Calculated properties

Crystal	Space group	System	Functional	Result	experimental value
ullmannite-type PdSbS	P213	-	r2SCAN+SOC	DOS near EF (about ±0.4 eV) 0.386 states/eV per atom	-
antifluorite magnesium plumbide	-	-	PBEsol	DOS near EF (about ±0.4 eV) 0.130 states/eV per atom; Voigt–Reuss–Hill shear modulus 23.99 GPa; polycrystalline Young's modulus (Hill) 59.72 GPa; single-crystal elastic constant C11 66.37 GPa; single-crystal elastic constant C12 25.31 GPa; single-crystal elastic constant C44 26.61 GPa	shear modulus = 28.4 GPa (Voigt average from measured stiffnesses), Young's modulus = 68.2 GPa, C11 = 71.7 GPa, C12 = 22.1 GPa, C44 = 30.9 GPa
tetragonal AgPt	P4/mmm	-	WC+SOC	DOS near EF (about ±0.4 eV) 0.700 states/eV per atom	-
AlB2-type titanium diboride	-	-	r2SCAN	DOS near EF (about ±0.4 eV) 0.118 states/eV per atom	-
B2 NiAl	Pm-3m	-	PBE	DOS near EF (about ±0.4 eV) 0.431 states/eV per atom	-
tetragonal Sn2Si	I41/amd	-	PBE	DOS near EF (about ±0.4 eV) 0.427 states/eV per atom	-
ZrTiC2	P4/nmm	2 + 2 superlattice	WC	DOS near EF (about ±0.4 eV) 0.166 states/eV per atom	-
L12 Cu3Pd	Pm-3m	-	PBE	DOS near EF (about ±0.4 eV) 0.362 states/eV per atom	-